Computed values

crystal & space group & method & theoretical direct band gap [eV] \\
\hline
monoclinic ZnTiTa$_{2}$O$_{8}$ & P2 & HSE & 4.56 \\